DFT results

Compound  Space group  Case  Functional  Remark  Result  expt.
Re1 Sb4  #2  -  PBEsol  -  mean density of states in a window of roughly ±0.2 eV centred on E_F 0.359 states/eV per atom  -
Cu1 Ta1  #12  -1% uniaxial strain along [100]  PBEsol  -  distance from Ta to its farthest first-shell neighbor 3.091 Å; average transverse strain 0.446 %  -
BaMoO3  Pm-3m  at 20 GPa  PBE  -  mean density of states in a window of roughly ±0.2 eV centred on E_F 0.346 states/eV per atom  -
Ag1 Au2 In1  #187  -  PBEsol  -  ρ_calc 12.15 g cm⁻³; ⟨d_NN⟩ (In site, 6-fold coordination) 2.803 Å  -
Br6 Cd1 Cs2 Pb1  #225  -2% biaxial strain in the (001) plane  PBEsol  -  cell volume per atom 35.4 Å^3/atom  -
InGaAlN3  P3m1  -  PET-OMat-S (machine-learned potential)  -  formation energy from the elements -0.56 eV atom⁻¹  -
ordered MoS0.5Se1.5  -  two-dimensional (2D) nanosheet, +4% uniaxial strain along a shortest lattice vector  rev-vdW-DF2  without LO-TO splitting  highest-frequency Γ mode without LO–TO splitting 400 1/cm  -
Fe1 Ni3  #166  +2% biaxial strain in the (0001) plane  LAK  -  net spin moment 1.27 μB per atom  unstrained Fe0.25Ni0.75 (Pm-3m): saturation moment per atom 1.22 μB (single crystal, 300 K, atomically ordered, volume magnetization)